Calculated properties

* SnBiSbTe4, atomically thin sheet: GGA-PBEsol average in-plane Young's modulus Y2D 71.32 N/m
* BP, atomically thin sheet: PET-OMat-S+D3(BJ) (machine-learned potential) average in-plane Young's modulus Y2D 129.2 N/m
* ScSbSeTe2, atomically thin sheet: GGA-PBE average in-plane Young's modulus Y2D 56.77 N/m
* MoS2, sheet: PET-OMat-S (machine-learned potential) average in-plane Young's modulus Y2D 115.9 N/m
* WMoS3Se, sheet: GGA-PBE average in-plane Young's modulus Y2D 125.3 N/m
* ReSeTe, atomically thin sheet: SevenNet-l3i5 (machine-learned potential) average in-plane Young's modulus Y2D 7.60 N/m
* PtSSe, atomically thin sheet: GGA-PBEsol average in-plane Young's modulus Y2D 72.63 N/m
* CdI2, sheet: PBE+D3(BJ) average in-plane Young's modulus Y2D 24.25 N/m
* In2SeS, sheet: GGA-PBEsol average in-plane Young's modulus Y2D 54.03 N/m
* GeSe, sheet: CHGNet 0.3.0 (machine-learned potential) (remark: doubtful: it relaxed to a cell whose proportions differ from the given one's by over 8%) average in-plane Young's modulus Y2D 15.57 N/m
* SnSSe, atomically thin sheet: r²SCAN average in-plane Young's modulus Y2D 69.16 N/m
* TiS2, atomically thin sheet: GGA-PBE (remark: doubtful) average in-plane Young's modulus Y2D 72.14 N/m